Q: What does transition-state theory on r²SCAN+rVV10 with PBEsol's prefactor give for a single Al adatom on Al(111) with a 3:1 Al:Cr mixed surface layer (remark: not checked against measurements; the added element's arrangement is assumed)?
A: The hopping rate per path in the easiest direction at 25 °C is 5.9e+09 s⁻¹ and the hopping rate per path in the easiest direction at 100 °C is 1.6e+10 s⁻¹.